{"formula": "single Cr atom on freestanding pristine monolayer PtSe2 in the 1T phase", "xc": "HSE06+rVV10 on r²SCAN+rVV10 geometries", "remark": "not checked against measurements; may not be converged; a trap on the path costs more to leave; assumes that the spin changes freely", "cross-layer diffusion barrier starting at the landing site [eV]": 1.19}
{"formula": "Ti", "sg": "P63/mmc", "case": "in shear on (10-10) along [-12-10], other stresses relaxed", "xc": "GGA-PBEsol", "remark": "not checked against measurements; in r2SCAN the structure is unstable, or nearly so, even before it's strained; sensitive to the electronic smearing; earlier instabilities weren't tested", "γ_eng at τ_peak [%]": 8.8}
{"formula": "MoHCl⁻ formation by electron attachment to gas-phase MoHCl2 with loss of a neutral chlorine atom", "xc": "CCSD(T)//ωB97X-D3(BJ)", "remark": "not checked against measurements", "reaction threshold energy from thermochemistry at 0 K [eV]": 2.06}
{"formula": "aqueous-phase reaction SiH(GeH3)2-SiH3 + H2O (Si–Si cleavage, SiGe cluster model)", "case": "model with 3 extra explicit waters, reacting directly in pure water without forming an adduct", "xc": "ωB97M-V/C-PCM//B3LYP-D4", "remark": "this method missed its lab check", "relative Gibbs energy of the pre-reactive complex (25 °C, separated reactants as zero) [kJ mol⁻¹]": 31.3, "G_TS1 − ΣG(isolated reactants) at 25 °C (forming Si–O and breaking Si–Si with H transfer) [kJ mol⁻¹]": 159.9, "ΔG(separated reactants → intermediate) at 25 °C, with the bond cleaved and a new substituent on the central atom [kJ mol⁻¹]": 148.2, "ΔG of the product complex vs. separated reactants (25 °C) [kJ mol⁻¹]": -32.9}
{"formula": "MoO2F2 + Si2H6 → MoO2(SiH3)F + SiH3F silylation transition state in the gas phase", "case": "on the singlet surface", "xc": "ωB97X-D3(BJ)", "length of the breaking Mo–F bond [Å]": 2.10, "bond order (Mayer) of the Mo–F bond undergoing cleavage": 0.33, "length of the breaking Si–Si bond [Å]": 2.48, "Mayer bond order for the silicon–silicon bond being cleaved": 0.63, "forming Mo–Si bond length [Å]": 2.81, "MBO of the forming Mo–Si bond": 0.44}
{"formula": "CH2CH(O)CHC* → CHCH(O)CHC* + H* on Ir(111)", "xc": "rev-vdW-DF2", "breaking C-H bond distance at the TS [Å]": 1.56, "magnitude of the imaginary vibrational wavenumber at the saddle point, slab kept rigid [cm^-1]": 799, "transition-state net Bader charge of the adsorbate [e]": -0.83, "ΔE_ZPE‡ for the forward reaction [eV]": -0.14}
{"formula": "SiO2 in the amorphous state", "case": "one He atom", "xc": "transition-state theory on rev-vdW-DF2 on r²SCAN+rVV10 geometries", "remark": "not checked against measurements; a learned potential made the glass; uncertain by an order of magnitude or more", "log10 P (P in mol m⁻¹ s⁻¹ Pa⁻¹, dilute gas, 25 °C, median of 5 cells)": -17.2, "log10 P (P in mol m⁻¹ s⁻¹ Pa⁻¹, dilute gas, 200 °C, median of 5 cells)": -15.7, "log10 P (P in mol m⁻¹ s⁻¹ Pa⁻¹, dilute gas, 400 °C, median of 5 cells)": -14.9, "log10 P (P in mol m⁻¹ s⁻¹ Pa⁻¹, dilute gas, 900 °C, median of 5 cells)": -14.1}
{"formula": "neutral Ga atom interacting with a neutral Br atom in vacuum", "case": "lowest electronic state obtained, classical binary collision, repulsive part of the potential only, energy in the centre-of-mass frame", "xc": "scalar-relativistic ωB97M-V", "remark": "not checked against measurements", "momentum transfer cross-section σ_mt at a collision energy of 100 eV [Å²]": 3.93, "momentum transfer cross-section σ_mt at a collision energy of 300 eV [Å²]": 2.44, "momentum transfer cross-section σ_mt at a collision energy of 1000 eV [Å²]": 1.37, "momentum transfer cross-section σ_mt at a collision energy of 3000 eV [Å²]": 0.709}
{"formula": "H-covered Si(001)-2×1", "case": "band of the bend of SiH bonded to B and two Si (mixed with the rock of BH2 bonded to two Si; the higher in wavenumber of 2 such; one mode per cell) at the reacting site after the step BH3(g) + H* → BH2* + H2(g) (at a surface Si atom), 2.4 nm² cell", "xc": "rev-vdW-DF2", "remark": "not checked against measurements; the product may have lower forms", "out-of-plane IR intensity per cell [km/mol]": 0.0}
{"formula": "bare TiN(100) versus amorphous Si3N4 with 4.3 NH2 and 4.3 NH per nm²", "case": "initial uptake of SiH2I2 with no inhibitor, precursor at 10 Pa", "xc": "transition-state theory on r²SCAN+rVV10 (no better than guessing on published processes)", "remark": "this method missed its lab check on sticking probabilities; first steps on ideal surfaces, not a film's selectivity; one patch of a glass that a learned potential made; the slab has a lower form; this approach missed its lab check on selectivity; uptake on TiN(100) may be too high", "orders of magnitude in uptake-rate ratio, TiN(100) over Si3N4, at 250 °C": 1.6, "orders of magnitude in uptake-rate ratio, TiN(100) over Si3N4, at 400 °C": 2.5}
{"formula": "clean molybdenum (110) surface", "case": "reaction [CH3O3S]* + MoO2Cl2 → Cl* + [CH3O3S]MoO2Cl* at a full inhibitor layer of methanesulfonic acid (bound by MeSO3H → CH3SO3* + ½ H2; 5.9 per nm²), surface cell area 1.54 nm²", "xc": "rev-vdW-DF2//r²SCAN+rVV10", "remark": "not checked against measurements; the top may be a constrained point on the way into the layer", "E_TS − E(separated reactants) [eV]": 1.17, "ΔE‡ (from the adsorbed state) [eV]": 1.95}
{"formula": "surface reaction CH3C(C)CCH3(ads) + O(ads) → CH3C(C)CCH2(ads) + OH(ads) on Ru(0001)", "xc": "RPBE//rev-vdW-DF2", "remark": "not checked against measurements", "ΔE_rxn (species adsorbed separately) [eV]": 0.45}